Task: estimate the revTPSS result for Rb2CuMnCl6 (P-3m1).
Answer: magnetic moment 0.5 μ_B/atom

Task: estimate the r²SCAN result for Ni7Ag4 (C2/m, monoclinic) (at the lattice parameters of Pt7Ag4).
Answer: density of states within about 0.4 eV of the Fermi energy 1.039 states/eV per atom, DOS spin polarization near EF -68.47 % and highest spin magnetic moment among all atomic sites 0.746 μB

Q: What does r²SCAN give for a two-dimensional crystal of antimony telluride?
A: The average distance from each atom to its closest neighbor is 2.908 Å, the thickness t measured between outermost atomic centres is 6.546 Å, the a-axis length is 4.269 Å, the lattice constant b is 10.73 Å and the mean distance between the Te site and its first-shell neighbors is 3.089 Å.

Task: estimate the rev-vdW-DF2 result for Cd2Hg2STe3 (P3m1, trigonal) (+1% biaxial (0001) strain at constant perpendicular cell length).
Answer: calculated energy gap 0.0 eV

Q: What does GGA-PBEsol give for ZnAl2GeO6 (P4/mmm, tetragonal)?
A: The heat of formation is -1.0 eV/atom.

Task: estimate the PBEsol+SOC result for BaLaFeAsO6 (Cm, monoclinic).
Answer: density of states within about 0.2 eV of the Fermi energy 0.475 states/eV per atom, highest spin magnetic moment among all atomic sites 3.508 μB and largest single-atom μ_orb (magnitude) 0.135 μB

Q: What does r²SCAN give for Pb4SnS3Se2 (I4/mmm, tetragonal) (under 4 GPa pressure)?
A: The relative volume change is -6.166 %.

Q: What does optB88-vdW give for Mn6NiBi2 (P-62m, hexagonal) (remark: doubtful)?
A: The DOS spin polarization near EF is 32.09 %.